r2SCAN predicts that Ca3La (P4/nmm) has a magnetic moment of 0.0 Bohr magnetons per atom.
r2SCAN gives LaNi₂Zn (Pmmn) a Fermi-level DOS projected onto La 5d orbitals (per eV per La atom) of 0.58, a Fermi-level DOS projected onto La 4f orbitals (per eV per La atom) of 0.055, a Fermi-level DOS projected onto Ni 3d orbitals (per eV per Ni atom) of 0.36 and a Fermi-level DOS projected onto Zn 3d orbitals (per eV per Zn atom) of 0.014.
HSE06 predicts that NaLiSiF6 (P312) has a calculated minimum vertical gap between the valence and conduction bands of 10.43 eV and a calculated fundamental gap including spin–orbit effects of 10.28 eV.
r²SCAN shifted to the HSE06 gap predicts that La₂GeO₄Se (Pbcm) has a long-wavelength refractive index of 2.20, an ε∞ of 4.83, a real refractive index (589 nm) of 2.29, a birefringence in the long-wavelength limit of 0.060, a birefringence at 589 nm of 0.056 and an Abbe number of 17.
r²SCAN+rVV10 gives C2H3N5O2 (P21/c) an effective electron mass in the b direction of 3.1 mₑ.
r2SCAN gives Sr₃VO₆ (Cmc2₁) an average QTAIM atomic volume of Sr of 17.5 Å^3, an average QTAIM atomic volume of V of 7.7 Å^3 and an average QTAIM atomic volume of O of 17.7 Å^3.
r2SCAN predicts that Y5Ga2Al (I4/mcm) has a ρλ along the worst axis of 53.1 ×10⁻¹⁶ Ω m² and a spin polarisation of the current of -15 %.
r²SCAN+rVV10 predicts that Ti₂PTe₂ (R3̄m) has a R(450 nm) of 50 %, a R(550 nm) of 46 %, a R(633 nm) of 47 % and a R(650 nm) of 48 %.